Computed values

| formula | case | functional | remark | H incorporation energy per atom in the vacancy, referenced to H<sub>2</sub> gas, charge 0 when empty and +1 when filled, Fermi level at the CBM (negative is favorable) [eV] | H incorporation energy per atom in the vacancy, referenced to H<sub>2</sub> gas, charge +2 when empty and +1 when filled, Fermi level at the CBM (negative is favorable) [eV] |
|---|---|---|---|---|---|
| O vacancy with one H inside, in amorphous InAlO (cation ratio In:Al = 2:1) | mean over sites | HISS | a learned potential made the glass; not checked against measurements | -0.17 | -0.56 |